* cobalt monosilicide (space group P2₁3), Ta(Co): DFT-PBEsol (remark: it's magnetic in only some functionals) m_loc(Ta defect), sign relative to the total moment of the cell 0.00 μB